Computed values

When fluorine in an interstitial position (F_i) in low quartz (SiO2) (net magnetization 0 μB (q = +1), 1 μB (q = 0), metastable geometry for q = +1) is calculated with r2SCAN (remark: the same atoms are lower as another defect; one vibration describes it poorly; one charge would lose its carrier to a band; such values missed their lab check), the effective mode energy in charge state +1, one-dimensional +1/0 configuration coordinate is 29 meV, the Huang–Rhys factor on the q = 0 potential energy surface, starting from the q = +1 structure is 170, the effective mode energy in charge state 0, one-dimensional +1/0 configuration coordinate is 29 meV and the emission linewidth at 0 K for electron capture by the +1 charge state is 0.91 eV.
When tantalum replacing hafnium neighboring barium replacing hafnium (TaHf–BaHf) in monoclinic HfO2 (net magnetization 1 μB (q = 0), 0 μB (q = -1), metastable geometry for q = -1) is calculated with r2SCAN (remark: one charge is never the lowest (negative U); such values missed their lab check), the effective mode energy in charge state 0, one-dimensional 0/-1 configuration coordinate is 18 meV, the Franck–Condon relaxation energy in charge state -1 after a vertical transition from charge state 0 is 1.44 eV, the Huang–Rhys factor on the q = -1 potential energy surface, starting from the q = 0 structure is 58, the effective mode energy in charge state -1, one-dimensional 0/-1 configuration coordinate is 21 meV and the emission linewidth at 0 K for electron capture by the 0 charge state is 0.52 eV.